Calculated properties

CaAs2P (P-1) / r2SCAN+rVV10 / signed distance to the hull of all other phases (positive above): 25 meV/atom / cohesive energy E_c: 3.66 eV per atom / N(E_F): 0.01 per eV per atom
CsI2 (I4/mmm), (116) facet / r2SCAN+rVV10 / E_surf: 0.17 J/m2
TiRh (P4/mmm) / r2SCAN+rVV10 (remark: the magnetic order is undecided) / magnetic moment: 0.00 μ_B/atom
C15 HfCo2 / r²SCAN / magnetic moment: 0.68 μ_B/atom